{"compound": "Sc4Ag2CuAl", "space_group": "R-3m", "system": "neutral Ag-on-Sc antisite (8-fold site), 32-atom cell", "method": "WC", "D(E) averaged from about 0.4 eV below to about 0.4 eV above E_F [states/eV per atom]": 0.868}
{"compound": "Al4CO4", "space_group": "Cmc21", "system": "S substituting for C, 1 in 4", "method": "r2SCAN", "ΔE_sub [eV]": 3.19}
{"compound": "AgCu2Al5", "space_group": "Cm", "method": "r2SCAN", "lattice parameter along the a axis [angstrom]": 8.950, "unit-cell parameter b [angstrom]": 2.846, "c-axis lattice parameter [angstrom]": 9.426}
{"compound": "Sr2Mg6Sn3", "space_group": "P-62m", "system": "(10-10) surface, 14.9 Å film", "method": "PBEsol", "D(E) averaged from about 0.2 eV below to about 0.2 eV above E_F [states/eV per atom]": 0.334}